Calculated properties

Zn(CN)2 [P-43m] | r2SCAN | calculated density: 1.91 g/cm³ | decomposition energy ΔE_d (compound minus competing phases): 284 meV atom⁻¹ | energy of cohesion: 5.09 eV per atom; vs observed: density 1.852 g/cm³ (C3, cubic)
PbSnO3 [Imma] | r2SCAN | calculated density: 9.19 g/cm³ | decomposition energy ΔE_d (compound minus competing phases): 65 meV atom⁻¹ | energy of cohesion: 4.49 eV per atom; vs observed: PbSnO3 (phase not stated): density 8.1 g/cm³
Li2Mg2GeO5 [Cmc21] | r2SCAN | calculated density: 3.23 g/cm³ | decomposition energy ΔE_d (compound minus competing phases): 100 meV atom⁻¹ | energy of cohesion: 4.85 eV per atom
BiAsI4Cl2 [P-1] | r2SCAN+D4 | calculated density: 4.73 g/cm³ | decomposition energy ΔE_d (compound minus competing phases): 36 meV atom⁻¹
KNbWO6 [Ima2] | r2SCAN | calculated density: 4.81 g/cm³ | decomposition energy ΔE_d (compound minus competing phases): -6 meV atom⁻¹ | energy of cohesion: 6.19 eV per atom
InNbO3 [C2/m] | PBE | calculated density: 4.23 g/cm³ | decomposition energy ΔE_d (compound minus competing phases): 25 meV atom⁻¹ | energy of cohesion: 5.84 eV per atom
TiMoB8 [Pmmm] | r2SCAN | calculated density: 4.50 g/cm³ | decomposition energy ΔE_d (compound minus competing phases): 274 meV atom⁻¹ | energy of cohesion: 6.18 eV per atom | DOS(E_F): 0.21 per eV per atom
MnBe4P [F-43m] | r2SCAN | calculated density: 4.05 g/cm³ | decomposition energy ΔE_d (compound minus competing phases): 294 meV atom⁻¹ | energy of cohesion: 3.60 eV per atom | DOS(E_F): 0.19 per eV per atom
BaCu2P4 [Cmce] | r2SCAN | calculated density: 4.87 g/cm³ | decomposition energy ΔE_d (compound minus competing phases): 35 meV atom⁻¹ | energy of cohesion: 3.89 eV per atom | DOS(E_F): 0.10 per eV per atom
GdScB4C4 [P4/m] | r2SCAN | calculated density: 4.97 g/cm³ | decomposition energy ΔE_d (compound minus competing phases): 61 meV atom⁻¹ | energy of cohesion: 6.79 eV per atom | DOS(E_F): 0.17 per eV per atom
BaMn2Sb2 [I4/mmm] | r2SCAN+rVV10 | calculated density: 5.91 g/cm³ | decomposition energy ΔE_d (compound minus competing phases): -92 meV atom⁻¹ | energy of cohesion: 3.69 eV per atom
Na2CoO3 [Cmcm] | r2SCAN | calculated density: 2.70 g/cm³ | decomposition energy ΔE_d (compound minus competing phases): 72 meV atom⁻¹ | energy of cohesion: 3.97 eV per atom